{"formula": "Mo", "sg": "Im-3m", "case": "ordered alloy with Ga on 1 of 16 Mo sites, neutral Mo15Ga cell of symmetry Pm-3m, in tension along [100], other stresses relaxed", "xc": "r²SCAN", "spacing of the Mo-Mo neighbours stretched most by the load at 12.5% strain in tension [Å]": 3.615, "spacing of the Mo-Mo neighbours stretched most by the load at 15% strain in tension [Å]": 3.702, "spacing of the Mo-Mo neighbours stretched most by the load at 17.5% strain in tension [Å]": 3.749}